IrLi4O7Os (P1, No. 1); r²SCAN; theoretical density 6.71 g/cm3; cohesive energy E_c 4.75 eV atom⁻¹
CsCr2S2 (I4/mmm); GGA-PBE; theoretical density 4.52 g/cm3; energy above the convex hull of competing phases 119 meV atom⁻¹; cohesive energy E_c 3.72 eV atom⁻¹; DOS at the Fermi level 0.47 per eV per atom
As3Mn2Na2Pr (I4/mmm, No. 139); r²SCAN; theoretical density 4.78 g/cm3; energy above the convex hull of competing phases 90 meV atom⁻¹; DOS at the Fermi level 0.01 per eV per atom
Br4H2S (C2, No. 5); rev-vdW-DF2; theoretical density 2.95 g/cm3; energy above the convex hull of competing phases 81 meV atom⁻¹